At the MACE-MPA-0+D3(BJ) (machine-learned potential) level, Lu2NbPO8 (P-42m) (remark: doubtful: the cell and its end members may not have kept one structure) shows an alloy formation enthalpy from the P4/nbm parent compounds LuPO4 and LuNbO4 of 7.822 meV/atom.